Computed values

Calculations on a regular Hf atom (as a self-trapping site) near the interface of amorphous HfO2 on amorphous SiO2 (distance to interface 1 = 1.7 Å, in a-HfO2, O coordination number 6) with DFT-r2SCAN (remark: one site in one model; shallow levels aren't counted) yield a stable defect charge at E_F − E_V = 0, with E_V that of a-HfO2 of 0.00 e and a stable charge state at the CBM of amorphous HfO2 of -1 e. With one-shot HSE06 on r²SCAN+rVV10 orbitals and geometries, we obtain for the 6-cation-layer α-Al2O3(11-20) slab (corundum, R-3c) in vacuum (4.8 × 4.8 × 13.0 Å cell setting, surface peroxide formed by adding 1 O per face per 36 Å² cell) (remark: not checked against measurements; the k-mesh can miss a band edge) an ionization energy averaged over both surfaces of 8.63 eV, an electron affinity averaged over both surfaces of 2.77 eV and a calculated band gap E_g (counting any surface states) of 5.8 eV.